| Crystal | System | Method | Remark | Adsorption energy of the intact molecule, negative when bound [eV] |
|---|---|---|---|---|
| a-Al₂O₃ (7.2 OH/nm²) | Si3H8 adsorbed, in-plane cell area 1.11 nm² | HSE06-D3(BJ)//r2SCAN+rVV10 | not checked against measurements; includes a surface proton's move; one patch of a glass that a learned potential made; the slab has a lower form | -1.01 |
| a-Si₃N₄ surface bearing 4.3 NH₂ groups and 4.3 NH groups per nm² | MoCl5 adsorbed on a full inhibitor layer of trichloro(propyl)silane (bound by Si(nPr)Cl3 + H* → SiC3H7Cl2* + HCl; 2.6 per nm²), less one molecule per cell,, in-plane cell area 1.16 nm² | rev-vdW-DF2//r2SCAN+rVV10 | not checked against measurements; one patch of a glass that a learned potential made; the slab has a lower form | -0.54 |
| pristine W(110) | bis(2,4-dimethylpentadienyl)ruthenium adsorbed, in-plane cell area 1.13 nm² | rev-vdW-DF2//r2SCAN+rVV10 | this method missed its lab check on desorption; crowded by its periodic images; the adsorbed molecule has a nearly broken bond | -4.59 |
| methylated amorphous SiO₂ with 2.8 × 10¹⁴ Si-CH₃/cm² and 1.4 × 10¹⁴ OH/cm² (SiOCH model) | WF6 adsorbed, in-plane cell area 1.45 nm² | ωB97M-V//r2SCAN+rVV10 | not checked against measurements; one patch of a glass that a learned potential made; the slab may have a lower form | -0.49 |